{"compound": "amorphous SiO2 with 4.1 OH/nm²", "system": "MoO2Cl2 adsorbed on a full inhibitor layer of (dimethylamino)dimethyl(octyl)silane (bound by SiMe2(nOct)(NMe2) + H* → SiC10H23* + C2H7N; 2.8 per nm²), 1.45 nm² cell, gas at 10 Pa", "method": "transition-state theory on rev-vdW-DF2//r2SCAN+rVV10", "remark": "not checked against measurements; one patch of a glass that a learned potential made; the slab has a lower form; with estimated vibrations", "log10 of the equilibrium fractional coverage by the intact molecule, ignoring reactions (400 °C)": -9.0}
{"compound": "bare Cu(111)", "system": "H2O adsorbed on a full inhibitor layer of butanoic acid (bound by nPrCOOH → C4H7O2* + ½ H2; 6.1 per nm²), 1.48 nm² cell, gas at 10 Pa", "method": "transition-state theory on optB88-vdW//r2SCAN+rVV10", "remark": "r2SCAN+rVV10 missed its lab check on layers' densities and losses; includes a rearrangement of the surface; may be too slow, as its settled product isn't used", "log10 of the equilibrium fractional coverage by the intact molecule, ignoring reactions (250 °C)": -6.7}